DFT results

compound & symmetry & case & theory & result \\
\hline
MgB$_{2}$GeO$_{6}$ & R$\bar{3}$, no. 148 & (11$\bar{2}$0) biaxial strain, ε = +4.5% & DFT (r2SCAN) & wavenumber of the lowest-lying optical phonon at the Brillouin zone centre (negative if imaginary) 199.5 cm^-1; one-third of the trace of the high-frequency dielectric tensor 3.156; zero-frequency electronic refractive index (directional average) 1.777 \\
Pd$_{7}$In & I4/mmm, no. 139 & - & DFT (PBEsol) & wavenumber of the lowest-lying optical phonon at the Brillouin zone centre (negative if imaginary) 99.98 cm^-1 \\
NbVW & P4/nmm, no. 129 & - & MACE-MPA-0 (machine-learned potential) & wavenumber of the lowest-lying optical phonon at the Brillouin zone centre (negative if imaginary) 59.55 cm^-1 \\
BaIrGe & P4/nmm, no. 129 & (001) biaxial strain, ε = -1.5% & DFT (PBEsol) & wavenumber of the lowest-lying optical phonon at the Brillouin zone centre (negative if imaginary) 66.59 cm^-1 \\
SiGe & P6$_{3}$mc, no. 186 & - & DFT-LDA & wavenumber of the lowest-lying optical phonon at the Brillouin zone centre (negative if imaginary) 52.20 cm^-1 \\
VIr$_{3}$ & Pm$\bar{3}$m, no. 221 & - & WC & wavenumber of the lowest-lying optical phonon at the Brillouin zone centre (negative if imaginary) 121.7 cm^-1 \\
La$_{2}$Fe$_{2}$Al$_{2}$C & C2/m, no. 12 & +1.6% biaxial strain in (001), no Poisson relaxation & hybrid DFT (HSE06) & wavenumber of the lowest-lying optical phonon at the Brillouin zone centre (negative if imaginary) 103.8 cm^-1 \\
Ag$_{2}$WSe$_{4}$ & I$\bar{4}$2m, no. 121 & - & rVV10 & wavenumber of the lowest-lying optical phonon at the Brillouin zone centre (negative if imaginary) 37.87 cm^-1 \\
TaAl$_{2}$F$_{8}$ & C2/m, no. 12 & - & r2SCAN+rVV10 & wavenumber of the lowest-lying optical phonon at the Brillouin zone centre (negative if imaginary) -134.7 cm^-1 \\
AgCuAl & Fmmm & - & DFT (PBEsol) & wavenumber of the lowest-lying optical phonon at the Brillouin zone centre (negative if imaginary) 49.52 cm^-1 \\
Sc2InY3N6 & P-3m1 & - & DFT (PBEsol) & wavenumber of the lowest-lying optical phonon at the Brillouin zone centre (negative if imaginary) 76.21 cm^-1 \\
SrCa$_{2}$Tl$_{2}$As$_{4}$ & C2/m, no. 12 & in the SrCa$_{2}$In$_{2}$As$_{4}$ lattice & PET-OMat-S (machine-learned potential) & wavenumber of the lowest-lying optical phonon at the Brillouin zone centre (negative if imaginary) 39.53 cm^-1 \\
Hf2TiO6 & P-3m1 & - & HSE06+D3(BJ) & wavenumber of the lowest-lying optical phonon at the Brillouin zone centre (negative if imaginary) -218.5 cm^-1 \\
LaRu$_{2}$GeP & I4mm, no. 107 & - & hybrid DFT (HSE06) & wavenumber of the lowest-lying optical phonon at the Brillouin zone centre (negative if imaginary) 118.2 cm^-1 \\
NiAgIn4 & P4/mmm & - & BLYP & wavenumber of the lowest-lying optical phonon at the Brillouin zone centre (negative if imaginary) 47.99 cm^-1 \\
TiCr$_{2}$ & Fd$\bar{3}$m, no. 227 & (001) biaxial strain, ε = +3% & DFT-LDA & wavenumber of the lowest-lying optical phonon at the Brillouin zone centre (negative if imaginary) 218.7 cm^-1 \\
Ga$_{2}$Al$_{2}$N$_{3}$P & P3m1, no. 156 & (0001) biaxial strain, ε = +1.6% & HSE12s & wavenumber of the lowest-lying optical phonon at the Brillouin zone centre (negative if imaginary) 82.33 cm^-1 \\
SrBe$_{2}$PAs & I4mm, no. 107 & - & PET-OMAD-S (machine-learned potential) & wavenumber of the lowest-lying optical phonon at the Brillouin zone centre (negative if imaginary) 100.0 cm^-1 \\
Sn$_{2}$Si$_{3}$Ge$_{3}$ & Pm, no. 6 & under uniaxial strain of +2% in the [001] direction & GFN1-xTB (tight binding) & wavenumber of the lowest-lying optical phonon at the Brillouin zone centre (negative if imaginary) 34.41 cm^-1 \\
SnPtS$_{4}$ & Imma, no. 74 & - & DFT (PBEsol) & wavenumber of the lowest-lying optical phonon at the Brillouin zone centre (negative if imaginary) 70.36 cm^-1; directionally averaged lattice thermal conductivity κ$_{L}$ at 300 K 14.41 W/(m K); lattice thermal conductivity (κ$_{xx}$ + κ$_{yy}$ + κ$_{zz}$)/3 at 300 K with one isotope per element 14.76 W/(m K) \\
Hg$_{2}$BC$_{2}$ & I4/mmm, no. 139 & - & PET-OMat-S (machine-learned potential) & wavenumber of the lowest-lying optical phonon at the Brillouin zone centre (negative if imaginary) 44.96 cm^-1 \\
Fr2BaSrF6 & Fm-3m & +2% biaxial strain in the (111) plane, other dimensions held & PET-MAD-S 1.6 (machine-learned potential) & wavenumber of the lowest-lying optical phonon at the Brillouin zone centre (negative if imaginary) -34.31 cm^-1 \\
Mg2Zn4S5Se & P3m1 & - & DFT (PBEsol) & wavenumber of the lowest-lying optical phonon at the Brillouin zone centre (negative if imaginary) 34.91 cm^-1; one-third of the trace of the high-frequency dielectric tensor 5.575; zero-frequency electronic refractive index (directional average) 2.361; n$_{e}$ − n$_{o}$ -0.039 \\
Cd$_{3}$ZnSe$_{4}$ & I$\bar{4}$2m, no. 121 & - & DFT (PBEsol) & wavenumber of the lowest-lying optical phonon at the Brillouin zone centre (negative if imaginary) 44.64 cm^-1 \\